gaseous ZrCp2(NEt2)2 was studied in PBE0-D3(BJ), where its r$_{min}$(Zr–C), centre to ligand equals 2.539 Å, its maximum Zr-C distance between the central atom and its ligands equals 2.592 Å, its Zr-N bond length (central atom to ligand) equals 2.097 Å, its IAO charge on the central Zr equals 1.32 e and its central-atom Zr charge from Bader charge analysis equals 2.23 e.